DFT results

Formula	Symmetry	Functional	Remark	Result
TiWF6	P-1, triclinic	r²SCAN+U	the magnetic order is undecided	maximum atomic magnetic moment μ_max 1.51 μ_B; magnetic polarization J 0.00 T; energy advantage of parallel spin alignment over the best alternative arrangement 0.0 meV per magnetic atom
CuNiRu2O6	C2/m, monoclinic	r²SCAN+U	-	maximum atomic magnetic moment μ_max 1.56 μ_B; magnetic polarization J 0.30 T; magnitude of the spin polarisation of the Fermi-level density of states 100 %; energy advantage of parallel spin alignment over the best alternative arrangement -13 meV per magnetic atom